DFT results

Crystal, Theory, First-electron thermal trap depth below the CBM [eV], First-electron relaxation energy [eV], Effective correlation energy U [eV]
Sc-adjacent fourfold vacancy in the HfO2 lattice at a Δμ(O) of −1 eV, DFT-HSE06, 2.09, 1.26, 0.435